{"compound": "CuNiP", "space_group": "F-43m", "system": "point defect Co_Ni, on 1 of 8 sublattice sites", "method": "PET-OMat-S (machine-learned potential)", "substitution energy [eV]": 0.14}